Computed values

transition-state theory on r2SCAN+rVV10 run on amorphous-phase TiSi2O6, one Xe atom, at one cell's bottleneck, in a ring of 3 Ti, 6 Si and 9 O atoms, centred 1.66 Å from the nearest atom of the undisturbed glass, closest contact Xe to Ti 2.81 Å (remark: not checked against measurements; a learned potential made the glass; uncertain by an order of magnitude or more; a real film may be far more permeable) finished: log10 of that cell's dilute-gas permeability in mol/(m s Pa) at 25 °C = -52.8, log10 of that cell's dilute-gas permeability in mol/(m s Pa) at 200 °C = -38.6, log10 of that cell's dilute-gas permeability in mol/(m s Pa) at 400 °C = -31.4, log10 of that cell's dilute-gas permeability in mol/(m s Pa) at 900 °C = -24.1
transition-state theory on r2SCAN on r2SCAN+rVV10 geometries run on borosilicate glass with four B to 15 Si (modelled as Si30B8O72), one CO2 molecule (remark: not checked against measurements; the glass is a bond-switching model; uncertain by an order of magnitude or more; a real film may be far more permeable) finished: log10 of the permeability coefficient in mol/(m·s·Pa) at infinite dilution and 200 °C, median over 5 simulation cells = -27.9, log10 of the permeability coefficient in mol/(m·s·Pa) at infinite dilution and 400 °C, median over 5 simulation cells = -24.3, log10 of the permeability coefficient in mol/(m·s·Pa) at infinite dilution and 900 °C, median over 5 simulation cells = -20.5
transition-state theory on r2SCAN+rVV10 run on amorphous LaAlO3, one N2 molecule (remark: not checked against measurements; a learned potential made the glass; uncertain by an order of magnitude or more; a real film may be far more permeable; in some cells a lower path may be missing, or the gas only turns or shifts at the saddle, or one of the path's saddles is unconfirmed, so the barrier may be too low, or what the saddle joins is unconfirmed, or the barrier is only a lower bound for its path, or the top is approximate, as no saddle converged) finished: log10 of the permeability coefficient in mol/(m·s·Pa) at infinite dilution and 25 °C, median over 5 simulation cells = -64.5, log10 of the permeability coefficient in mol/(m·s·Pa) at infinite dilution and 200 °C, median over 5 simulation cells = -46.2, log10 of the permeability coefficient in mol/(m·s·Pa) at infinite dilution and 400 °C, median over 5 simulation cells = -36.9